Simulation summary

double perovskite NaBa2O6I, (1 1 0)-oriented surface, t_film = 5.9 Å
functional: HSE06
surface energy γ: 0.77 J/m2

YScAsTe (space group R3m), (11-20)-oriented surface, t_film = 10.0 Å
functional: SevenNet-0 (machine-learned potential)
surface energy γ: 0.75 J/m2

Sc5ZrP6 (space group C2/m), (0 1 0)-oriented surface, t_film = 11.1 Å
functional: HSE06
remark: doubtful: it includes the strain energy of another functional's geometry
surface energy γ: 1.62 J/m2

Pd6ZnIn5 (space group C2/m), (0 1 0)-oriented surface, t_film = 20.5 Å
functional: r2SCAN+SOC
remark: doubtful: it includes the strain energy of another functional's geometry
surface energy γ: 0.86 J/m2

Mg4AuZn3 (space group R-3m), (10-10) surface, 4.0 Å film
functional: BEEF-vdW
remark: doubtful: it includes the strain energy of another functional's geometry
surface energy γ: 0.85 J/m2

ordered In0.2Ga0.2Al0.6P (space group Imm2), (1 0 0)-oriented surface, t_film = 3.9 Å
functional: optPBE-vdW
remark: doubtful: it includes the strain energy of another functional's geometry
surface energy γ: 0.78 J/m2

K2HSBr (space group P2_1/m), (0 1 0)-oriented surface, t_film = 9.6 Å
functional: HSE06
surface energy γ: 0.21 J/m2

Ba2MnB2O6 (space group C2/m), (100) surface, 12.5 Å film
functional: HSE06
remark: not the ground state
surface energy γ: 0.68 J/m2

Sc5Ru4In (space group P4/mmm), (101) surface, 12.6 Å film
functional: r2SCAN+rVV10
surface energy γ: 2.32 J/m2

Sr3Cu2In4 (space group C2/m), (110) surface, 12.9 Å film
functional: PET-MAD-S 1.6 (machine-learned potential)
remark: doubtful: the cells may differ in a second way, such as a distortion that only some of them made, so their differences needn't come from the stated change
surface energy γ: 0.76 J/m2

CsTlZn2Sb2 (space group P-3m1), (11-20) surface, 11.3 Å film
functional: r2SCAN+SOC
remark: doubtful: it includes the strain energy of another functional's geometry
surface energy γ: 0.36 J/m2

KMnTe2 (space group I-4m2), (1 0 0)-oriented surface, t_film = 6.4 Å
functional: r2SCAN
surface energy γ: 0.43 J/m2

Zr2NiS4 (space group Cm), (0 1 0)-oriented surface, t_film = 5.5 Å
functional: SevenNet-l3i5 (machine-learned potential)
surface energy γ: 0.83 J/m2

MgNi6Ge6 (space group P6/mmm), (10-11)-oriented surface, t_film = 11.4 Å
functional: LDA
remark: doubtful: it includes the strain energy of another functional's geometry
surface energy γ: 1.33 J/m2

Mg2MnPd3 (space group P-3m1), (10-10)-oriented surface, t_film = 7.6 Å
functional: SevenNet-l3i5 (machine-learned potential)
remark: not the ground state
surface energy γ: 1.27 J/m2

Sc3MnNi2 (space group P4/mmm), (1 1 0)-oriented surface, t_film = 8.8 Å
functional: r2SCAN
surface energy γ: 1.34 J/m2

V4C3 (space group R-3m), (10-11)-oriented surface, t_film = 5.0 Å
functional: HSE06
remark: doubtful: it includes the strain energy of another functional's geometry
surface energy γ: 3.61 J/m2

BeZn4Se3Te2 (space group Imm2), (100) surface, 8.1 Å film
functional: r2SCAN
surface energy γ: 0.34 J/m2

Mg5Pd6Sn (space group P2/m), (0 0 1)-oriented surface, t_film = 13.2 Å
functional: r2SCAN
surface energy γ: 1.25 J/m2

HfZrAg (space group P4/nmm), (1 0 0)-oriented surface, t_film = 6.2 Å
functional: r2SCAN
surface energy γ: 1.77 J/m2

ordered MgS0.2Te0.8 (space group I-4m2), (1 0 0)-oriented surface, t_film = 9.0 Å
functional: mBEEF
remark: doubtful: it includes the strain energy of another functional's geometry
surface energy γ: 0.38 J/m2

RaAg2SnSe4 (space group I222), (010) surface, 11.3 Å film
functional: PET-MAD-S 1.6 (machine-learned potential)
surface energy γ: 0.29 J/m2

Pd4Ni2Ge2Si (space group Amm2), (0 1 0)-oriented surface, t_film = 10.9 Å
functional: LDA
remark: doubtful: it includes the strain energy of another functional's geometry
surface energy γ: 1.93 J/m2

CaRh2Al2 (space group P4/nmm), (1 0 0)-oriented surface, t_film = 6.4 Å
functional: PET-MAD-S 1.6 (machine-learned potential)
surface energy γ: 1.45 J/m2